When hexagonal Li₂CuAs (P6₃/mmc) is calculated with optB86b-vdW, the formation energy is -0.53 eV atom⁻¹. When tetragonal KAgSe (P4/nmm) is calculated with r2SCAN+rVV10, the formation energy is -0.80 eV atom⁻¹.